Computed values

* ordered MoSe0.5Te1.5 [P3m1], -2.25% equibiaxial strain in (0001): PET-OMAD-S+D3(BJ) (machine-learned potential) volume 21.1 Å³ per atom